First-principles data

DFT (PBEsol) gives BeSrGe in P63/mmc a volume of 21.4 Å³/atom. r2SCAN meta-GGA predicts that InNb5TiSb in Pmm2 (remark: the magnetic order is undecided) has a magnetic moment of 0.00 μB/atom.